r²SCAN predicts that an O atom (bonded to 1 In, 1 Ga and 2 Zn; 3.22 Å from the defect) at an O vacancy holding two H (charge +2; as one H on metal and a hydroxyl; the missing O was bonded to 2 In and 2 Zn; nearest metals Zn at 1.8 Å, In at 2.1 Å, In at 2.4 Å, Zn at 3.0 Å and Ga at 3.4 Å) in a-In–Ga–Zn–O with cation ratio In:Ga:Zn = 1:1:2 (remark: not checked against measurements; a learned potential made the glass; without the cell's charged background, about 0.2 eV higher per unit of positive charge; with the core hole its sign may differ) has an O 1s BE shift (initial state only) vs. mean O BE of the defect-free film of -0.52 eV and an initial-state ΔBE(O 1s) vs. the same atom without the defect of 0.05 eV.
transition-state theory on r²SCAN+rVV10 predicts that the reaction Ru(EtCp)(dmpd) → Ru(dmpd)* + EtCp* (Ru(EtCp)(dmpd) = (2,4-dimethylpentadienyl)(ethylcyclopentadienyl)ruthenium) at a full inhibitor layer of ethanol (bound by EtOH → C2H5O* + ½ H2; 6.7 per nm²), less one molecule per cell, on bare TiN(100) (1.78 nm² cell, gas at 10 Pa) (remark: not checked against measurements; a surface atom is drawn up, over an unknown barrier; from a constrained structure, not a true saddle; its electronic state is in doubt; with estimated vibrations) has an Arrhenius activation energy of the reaction from the adsorbed state at 250 °C of 4.09 eV, a log10(A / s⁻¹) for the reaction from the adsorbed state at 250 °C of 13.9, a decadic logarithm of the rate coefficient in s⁻¹ for reaction out of the adsorbed state at 250 °C of -25.6 and a decadic logarithm of the reaction probability per incident molecule at 250 °C of -38.7.
rev-vdW-DF2 gives Si-terminated hexagonal MoSi₂(10-11) with an adsorbed layer of CH (1.07 nm² cell) (remark: not checked against measurements; the surface itself rearranges) an adsorbate formation energy averaged over the layer, 7.5 nm⁻², with chemical potentials set by CH₄(g) and H₂(g) of 1.15 eV, an adsorbate formation energy averaged over the layer, 9.4 nm⁻², with chemical potentials set by CH₄(g) and H₂(g) of 1.26 eV, an adsorbate formation energy averaged over the layer, 12.2 nm⁻², with chemical potentials set by CH₄(g) and H₂(g) of 1.45 eV and an adsorbate formation energy averaged over the layer, 13.1 nm⁻², with chemical potentials set by CH₄(g) and H₂(g) of 1.51 eV.
ωB97M-V//ωB97X-D3(BJ) predicts that gaseous Sb4 (name: tetraantimony) (remark: not checked against measurements) has an IE_v of 7.98 eV, an adiabatic IE of 7.61 eV, an adiabatic electron affinity (AEA) of 0.79 eV and an anion vertical electron detachment energy (VEDE) of 1.48 eV.
PBEsol gives wurtzite Al₀.₇₅Sc₀.₂₅N doped with 12.5% Y on the cation sites (stress-free, one quasi-random Al30Sc12Y6N48 cell) a static dielectric tensor component ε_11 = ε_22 at constant strain (3 ∥ c) of 10.56 and a static dielectric constant along c at fixed strain of 15.28.
HSE06 + Boltzmann transport with a constant relaxation time gives Ni₃Pb₂S₂ (space group #166) (r2SCAN structure) (remark: the same calculation in r2SCAN missed its lab check on Hall coefficients for a constant mean free path) a 295 K ordinary Hall coeff. (low field, B along a, − for electrons, + for holes) of -6.03 ×10⁻¹⁰ m³/C, a low-field ordinary R_H (295 K, H ∥ c) of -16.7 ×10⁻¹⁰ m³/C and a 295 K ordinary Hall coeff. (low field, avg. over directions, − for electrons, + for holes) of -9.57 ×10⁻¹⁰ m³/C.
PBE0-D3(BJ) on r²SCAN+rVV10 geometries gives one HCl molecule in amorphous hydrogenated silicon carbonitride (a-SiCN:H) containing 39 at.% hydrogen (Si₃₆N₂₂C₂₈H₅₄ model) (at one cell's bottleneck, in a ring of 13 Si, 10 C and 3 N atoms, centred 1.73 Å from the nearest atom of the undisturbed glass, closest contact H to H 1.98 Å) (remark: not checked against measurements; the glass is a bond-switching model; for the intact gas, which may also react with the glass) an E_a for permeation (highest transition state on the easiest route through the glass vs. the free gas) of 0.61 eV and a diffusion barrier (highest point on the lowest-barrier path through the glass, relative to the lowest-energy site) of 1.23 eV.
HSE06 gives Ge on Si's site next to P on Si's site in α-quartz SiO2 (space group P3221) (charge 0, spin 1/2, about C1 symmetry, nucleus: Si with 4 O at 1.60 to 1.62 Å, 3.15 Å from the atom with the most spin) (remark: this charge is never the stable one; the isotropic part lacks core polarization) a ²⁹Si A-tensor principal component of least magnitude of -14.4 MHz, a median-magnitude eigenvalue of A(²⁹Si) of -14.6 MHz and a ²⁹Si A-tensor eigenvalue of greatest magnitude of -18.1 MHz.
B3LYP-D4/C-PCM predicts that Si–Ge bond oxidation by peracetic acid in water (SiH₂(GeH₃)–GeH₃ cluster model of SiGe) (3 further explicit waters, etchant at 1 mol/L, one-step oxidation) (remark: this method missed its lab check; ωB97M-V's barriers for Ge and SiGe are far above those from measured etch rates) has a free energy difference at 25 °C between the two points that fix the ωB97M-V barrier (upper minus lower) of 106.7 kJ/mol.
transition-state theory on rev-vdW-DF2//r²SCAN+rVV10 gives the reaction Ru(dmbd)(CO)3 → Ru(dmbd)(CO)2* + CO (Ru(dmbd)(CO)3 = tricarbonyl(2,3-dimethylbutadiene)ruthenium) on 2×1-reconstructed Si(100) with both atoms of each dimer terminated by one Cl apiece (1.18 nm² cell, gas at 10 Pa) (remark: not checked against measurements) an Arrhenius activation energy for desorption of the gaseous product at 250 °C of 0.07 eV and a log10[k_des(product) (s⁻¹)] at 250 °C of 12.8.
rev-vdW-DF2 gives a subsurface O interstitial in NiAl(110) (Al/Ni termination) (the most weakly bound atom of an adsorbed layer of 10.0 O atoms/nm² (7 per cell), with the others left on the surface, most stable site up to 2.15 Å deep) an O vibrational frequency (lowest of three modes, frozen lattice) of 224 cm^-1, a middle of the three vibrational frequencies of O (host atoms fixed) of 302 cm^-1 and a frequency ν of the stiffest of the three localized O modes with the host held fixed of 616 cm^-1.
r²SCAN on HSE06 geometries gives a vacancy of O in cubic Y2O3 (space group Ia-3) (charge +1, spin 1/2, about C1 symmetry) a spin population summed over all O atoms of 0.27 electrons and a spin population summed over all Y atoms of 0.73 electrons.
LAK predicts that ScAg₄ (space group #87) (r2SCAN structure) has a product of bulk resistivity and electron mean free path for current along a, with constant mean free path of 16.6 ×10⁻¹⁶ Ω m², a resistivity–mean free path product for transport along c, constant-λ approximation of 15.7 ×10⁻¹⁶ Ω m² and a ρ·λ (constant-MFP model, with ρ taken as 3/Tr σ) of 16.3 ×10⁻¹⁶ Ω m².
PBEsol on r²SCAN geometries predicts that an added Cu atom in a-Al₂SiO₅ (charge -1, Fermi level at mid-gap, mean over cells' lowest sites) (remark: not checked against measurements; a learned potential made the glass) has a solution energy referenced to bulk Cu of 3.39 eV and a solution energy relative to a free Cu atom of -0.69 eV.
r²SCAN+rVV10 gives wurtzite AlN with Sc on 8.33% of the cation sites ((0001) film at -3% biaxial strain, one quasi-random Al44Sc4N48 cell) (remark: this method missed its lab check) an electromechanical coupling coefficient k_t² of 3.5 %.
ωB97M-V//ωB97X-D3(BJ) predicts that the Br-loss channel forming WClBr⁻ in DEA to gaseous WClBr₂ (remark: not checked against measurements; a ground state's spin is unsure) has a thermochemical onset at 0 K of 1.85 eV.
rev-vdW-DF2 gives an ordered monolayer of the aminosilane C10H17NSi (O-H* + R-SiMe2(NMe2) → O-SiMe2R* + HNMe2, R = phenyl) on hydroxylated α-Al₂O₃(0001) surface with 15.3 bridging OH groups per nm² (2.56 molecules per nm², 2 per cell) an average number of bonds to the surface of 1 per molecule and an average length of the bonds between the molecule's silicon and surface oxygen of 1.67 angstrom.
r²SCAN ΔSCF on r²SCAN+rVV10 geometries predicts that a C atom (in C6H5S; bonded to H and 2 C) of reacted PhSH (split into C6H5S (on Co) and H (on Co)) on clean (0001) surface of cobalt (coverage 1.19 per nm²) (remark: its lab check passed, but had no case like this; other products may be lower) has a C 1s BE (vs. E_F, one-point calibration to experiment) of 284.66 eV.
TASK on r²SCAN+rVV10 geometries predicts that 2H-WS2 (P63/mmc) with Cl on 2.08% of the S sites (7.7×10²⁰ cm⁻³) (bulk layered crystal, periodic array of neutral dopants, at the undoped r2SCAN+rVV10 lattice, no spin-orbit coupling) (remark: not checked against measurements; its carriers are neither clearly free nor bound; the conduction band edge is ill-defined) has a doping-induced shift of the lowest sublevel of the split conduction band edge (majority spin) of -0.299 eV, a spectral weight carried by the lowest component of the split majority-spin conduction band edge of 18 %, a shift of the second-lowest majority-spin component of the split CBM relative to the undoped CBM of -0.096 eV, a spectral weight of the second-lowest level into which the conduction band edge splits (majority spin) of 18 %, a shift on doping of the third-lowest level into which the conduction band edge splits (majority spin) of -0.055 eV and a spectral weight of the third-lowest level into which the conduction band edge splits (majority spin) of 23 %.
r²SCAN-D4//PBE0-D3(BJ) predicts that the gas-phase reaction WHBr3 → WBr2 + HBr (remark: not checked against measurements; a ground state's spin is unsure) has a reaction enthalpy change, ΔH_rxn (298 K) of 290.5 kJ/mol.
LC-ωPBE-D3(BJ)/SMD//B3LYP-D4 gives the aqueous cleavage of the Si-Br bond of Si(SiH3)3-Br (a cluster model of silicon after a halogen's etch) by HF (2 further explicit waters, etchant at 1 mol/L, associative path) (remark: this method missed its lab check) a ΔG‡(25 °C, largest rise from reactants or any earlier minimum) of 54.4 kJ/mol and a log₁₀(k_TST/s⁻¹) per bond (25 °C, [etchant] = 1 M) of 3.3.
CCSD(T)//ωB97X-D3(BJ) gives gas-phase CO⁺ formation via e⁻ + Rh(CO)(PH₃) → Rh(PH₃) + CO⁺ + 2e⁻ (remark: not checked against measurements) a thermochemical onset at 0 K of 15.76 eV.
r²SCAN with a full core hole gives a hydroxyl's O at interstitial H (charge +1) in amorphous In-Zn oxide (In:Zn = 1:1) (remark: such values missed their lab check; a learned potential made the glass; some sites aren't minima in HSE06; most sites include a lasting rearrangement of the glass) a mean O K-edge leading-edge position at 0.25 Mb for the 3 sites with 1 In and 2 Zn in the first coordination shell (1 eV broadening, calibrated to the experimental ZnO peak position) of 533.57 eV, a mean O K-edge absorption onset over the 3 sites bonded to 3 Zn (cross-section threshold 0.25 Mb, 1 eV broadening, calibrated to the measured ZnO peak) of 533.42 eV, a site-averaged O K-edge XANES centroid (15 sites, range 528–548 eV, broadening 1 eV, aligned to the experimental ZnO peak) of 539.32 eV, a center of gravity of the O K-edge absorption spectrum between 528 and 548 eV (broadened by 1 eV, calibrated against the measured peak of ZnO, lowest of 15 sites) of 538.77 eV, a normalized first moment of the O K-edge XAS over 528–548 eV (1 eV broadening, energy axis aligned to the experimental ZnO peak, highest of 15 sites) of 539.68 eV and an O K-edge centroid scatter (1σ, 15 sites) of 0.24 eV.
HSE06 gives Ge_Se point defect in suspended monolayer 1T-PtSe₂ (remark: an unsure charge correction; such values missed their lab check) a double acceptor level (−/2−) above E_v of 2.32 eV, a double acceptor level (−/2−) below E_c of -0.34 eV and an ε(-1/-2) vs. vacuum of -3.81 eV.